First-principles data

At the r2SCAN+rVV10 level, Cs₂SnSe₃ in C2/m, No. 12 shows a formation energy of -1.11 eV/atom.
According to hybrid DFT (HSE06), Bi₂ScAlO₆ in R3, No. 146 has a formation energy of -2.22 eV/atom.
According to DFT (r2SCAN), AsO₂ in C2/c, No. 15 has a formation energy of -1.14 eV/atom. In the lab, As2O4 (phase not stated) shows a formation enthalpy of -189.7 kcal/mol, or -1.371 eV/atom (298 K).
According to DFT (r2SCAN), TaBe₂ in P6/mmm, No. 191 has a formation energy of -0.23 eV/atom.